DFT results

Q: What does rev-vdW-DF2//r2SCAN+rVV10 give for the reaction AlMe3 → C3H8Al* + H* (by C-H scission; AlMe3 = trimethylaluminium) at a full inhibitor layer of butanethiol (bound by BuSH → C4H9S* + ½ H2; 6.1 per nm²), less one molecule per cell, on bare Cu(111) (1.48 nm² cell) (remark: not checked against measurements; an unconfirmed saddle)?
A: The transition-state level, with the zero of energy at the separated reactants is 0.87 eV, the activation energy from the adsorbed state is 1.19 eV and the shift of the transition-state energy by the inhibitor, inhibited less uninhibited surface, each at its best site is 0.54 eV.